Computed values

* bare Cu(110) following chlorine adsorption, 5.6 × 10¹⁴ cm⁻² Cl added, removal of one surface atom as CuCl2(g), 0.72 nm² supercell: rev-vdW-DF2//r2SCAN+rVV10 (remark: not checked against measurements; an upper bound) removal energy (at the easiest site found, with any ligands taken from the surface) 4.42 eV
* SiH* + * → H* + Si* on W(110), with * a surface site: harmonic transition-state theory on RPBE//rev-vdW-DF2 (remark: the saddle is mainly another motion than the bond's breaking) log10 of the forward rate constant in s⁻¹ (200 °C) 9.4, log10 of the forward rate constant in s⁻¹ (300 °C) 10.1, log10 of the forward rate constant in s⁻¹ (400 °C) 10.5, log10 of the backward rate constant in s⁻¹ (300 °C, per site at unit coverages) 7.7
* wurtzite ZnO containing 25 at.% cadmium relative to total cations, (0001) film, εxx = εyy = -1%, single SQS cell (Zn36Cd12O48): DFT-LDA (remark: not checked against measurements; the gap is narrow, which makes responses unsure) longitudinal sound speed along c at open circuit 6.10 km/s
* wurtzite ZnO(0001), hydroxylated at 5.6 bridging OH per nm², with Br substituted for 5.5 OH per nm², removal of one surface atom as ZnBr2(g), 1.08 nm² supercell: rev-vdW-DF2//r2SCAN+rVV10 (remark: not checked against measurements; an upper bound; the polar slab has an unscreened field) removal energy (at the easiest site found, with any ligands taken from the surface) 3.34 eV
* gas-phase ion-pair formation e⁻ + MoMe(CO) → Mo(CO)⁺ + CH3⁻ + e⁻: PBE0-D3(BJ)//ωB97X-D3(BJ) (remark: not checked against measurements) thermochemical threshold energy at 0 K 9.08 eV
* native oxide of tungsten, modeled as amorphous WO3 with 4.1 OH per nm², reaction EtOH → OEt* + H* (by O-H scission; EtOH = ethanol), in-plane cell area 1.46 nm², pressure of the gas 10 Pa: transition-state theory on HSE06-D3(BJ)//r2SCAN+rVV10 (remark: r2SCAN+rVV10 missed its lab check on sticking probabilities; one patch of a glass that a learned potential made; the product can fall back, so it assumes a further step that takes 1 s; with estimated vibrations) log10 of the net rate per site in s⁻¹, ignoring competing reactions (150 °C) -6.2, log10 of the net rate per site in s⁻¹, ignoring competing reactions (250 °C) -7.6, log10 of the net rate per site in s⁻¹, ignoring competing reactions (350 °C) -8.5, log10 of the net rate per site in s⁻¹, ignoring competing reactions (450 °C) -9.2
* In-Ga-Zn oxide (amorphous, 1:1:4 metal atomic ratio), O atom (bonded to 2 In and 1 Ga; 3.12 Å from the defect) at interstitial H (charge -1; as H on metal; nearest metals Ga at 1.6 Å, In at 2.2 Å, Zn at 2.5 Å, In at 3.4 Å and Ga at 3.5 Å): LAK on r2SCAN geometries (remark: such values missed their lab check; a learned potential made the glass; usually not the lowest form at this charge; includes a lasting rearrangement of the glass) quadrupole coupling C_Q of ¹⁷O 3.98 MHz
* dissociation of adsorbed CHCC into CCC* and H* on Si-terminated TaSi2(10-12): harmonic transition-state theory on RPBE//rev-vdW-DF2 (remark: the surface itself rearranges) log10 of the forward rate constant in s⁻¹ (200 °C) 0.5, log10 of the forward rate constant in s⁻¹ (300 °C) 2.7, log10 of the forward rate constant in s⁻¹ (400 °C) 4.3, log10 of the backward rate constant in s⁻¹ (300 °C, per site at unit coverages) 5.2
* monoclinic hafnium oxide (P2_1/c), (Sn_Hf + V_O) complex, O site with 3 Hf ligands, mean bond length 2.08 Å, net spin moment 0 μB when the charge is 0 and 1 μB when it is -1: HISS (remark: such barriers missed their lab check, and real ones can be far lower) classical capture barrier from the configuration-coordinate curves (electron capture at charge 0) 0.00 eV, Marcus capture barrier (electron capture at charge 0) 0.00 eV
* antipolar Pbca phase of ZrO2 with 6.25% Ge substitution on the cation sublattice, zero stress, one Zr30Ge2O64 special quasirandom structure (SQS): HSE06 on r2SCAN+rVV10 geometries (remark: not checked against measurements) computed band gap (counting any defect levels) 4.97 eV
* gaseous CoCl3, name: cobalt trichloride: PBE0-D3(BJ)//ωB97X-D3(BJ) (remark: not checked against measurements; not a one-electron transition, so may not be a spectrum's first strong band) anion vertical detachment energy 4.70 eV
* an adlayer of N(CH3)2 on N-terminated ε-TaN(10-11), 1.12 nm² cell: RPBE//rev-vdW-DF2 (remark: not checked against measurements) mean formation energy per adsorbate (0.9 per nm², against CH4(g), NH3(g) and H2(g)) 1.12 eV, mean formation energy per adsorbate (1.8 per nm², against CH4(g), NH3(g) and H2(g)) 1.14 eV, mean formation energy per adsorbate (2.7 per nm², against CH4(g), NH3(g) and H2(g)) 1.19 eV, mean formation energy per adsorbate (3.6 per nm², against CH4(g), NH3(g) and H2(g)) 1.22 eV, mean formation energy per adsorbate (4.5 per nm², against CH4(g), NH3(g) and H2(g)) 1.61 eV, mean formation energy per adsorbate (5.4 per nm², against CH4(g), NH3(g) and H2(g)) 2.10 eV